With r2SCAN meta-GGA, we obtain for the (100) surface of TiNbMoCo in Imm2 (6.4 Å film) a density of states within about 0.2 eV of the Fermi energy of 0.894 states/eV per atom, a spin polarization around the Fermi energy of 4.56 % and a maximum site-projected spin moment of 1.417 Bohr magnetons. Calculations on the (100) surface of Ag4Cu in C2/m (9.4 Å film) with r2SCAN meta-GGA yield a density of states within about 0.2 eV of the Fermi energy of 0.267 states/eV per atom. Calculations on IrPtGe4(110) surface in I41/amd (t_film = 8.4 Å) with r2SCAN-L (remark: doubtful) yield a density of states within about 0.2 eV of the Fermi energy of 0.458 states/eV per atom. With v2-sregTM, we obtain for a film with its surfaces parallel to the (110) planes of AgIn5 (thickness: approx. 9 Å) (remark: doubtful) a density of states within about 0.2 eV of the Fermi energy of 0.447 states/eV per atom.